Task: estimate the r²SCAN result for HfRuIrIn [F-43m].
Answer: electrons per atom (filled shells, Hf 5d) 2.9, band centre from the Fermi level (filled shells, Hf 5d) -3.49 eV, electrons per atom (filled shells, Ru 4d) 7.5, band centre from the Fermi level (filled shells, Ru 4d) -2.59 eV, electrons per atom (filled shells, Ir 5d) 8.0 and band centre from the Fermi level (filled shells, Ir 5d) -3.49 eV